First-principles data

Calculations on the band of the bend of OH bonded to Si (the highest in wavenumber of 3 such; one mode per cell) at the reacting site before the step O-H* + Si(nPr)(OMe)3 → O-Si(nPr)(OMe)2* + MeOH on amorphous SiO<sub>2</sub> with 4.1 OH/nm² (1.5 nm² cell) with rev-vdW-DF2 (remark: not checked against measurements; one small patch, and a learned potential made the glass) yield an out-of-plane IR intensity per cell of 9.9 km/mol.
With PBEsol, we obtain for the band of the Ge-H stretch of GeH bonded to Ge and two Si (one mode per cell) at the reacting site after the step GeH4(g) → GeH3* + H* (at the two atoms of one dimer (bare Ge and bare Ge)) on Si (001) (2×1 phase, H-capped elsewhere) (2.4 nm² cell) (remark: not checked against measurements; the product may have lower forms; rough, from few k-points) an infrared band strength per cell, summed over the two in-plane axes of 34 km/mol.
Calculations on the band of the torsion of CH3 bonded to Si (3 modes per cell) at the reacting site after the step O-H* + SiMe2(NMe2)2 → O-SiMe2(NMe2)* + HNMe2 on (0001)-oriented α-Al<sub>2</sub>O<sub>3</sub> with a hydroxylated surface (15.3 bridging OH sites/nm²) (1.4 nm² cell) with rev-vdW-DF2 (remark: not checked against measurements; the product may have lower forms; less sure, as it couples to atoms that were held) yield an out-of-plane IR intensity per cell of 11 km/mol.
With rev-vdW-DF2, we obtain for the band of the twist of SiH2 bonded to two Ge (2 modes per cell) at the reacting site before the step H* + H* → H2(g) (with both atoms from the first of two neighbouring top atoms that aren't dimerised (SiH-H and SiH-H); each site atom also has an outer H) on H-covered Ge(001)-2×1, with its top layer of Si (2.6 nm² cell) (remark: not checked against measurements) an out-of-plane IR intensity per cell of 0.0 km/mol.
With rev-vdW-DF2, we obtain for the band of the twist of NH2 bonded to Hf and Si (mixed with the rock of NH2 bonded to Hf and Si; 2 modes per cell) at the reacting site after the step N-H* + Hf(OMe)4 → N-Hf(OMe)3* + MeOH on (0001) face of beta-Si<sub>3</sub>N<sub>4</sub> carrying 6.0 NH<sub>2</sub> sites and 6.0 NH sites per nm² (1.5 nm² cell) (remark: not checked against measurements; the product may have lower forms) an out-of-plane IR intensity per cell of 9.7 km/mol.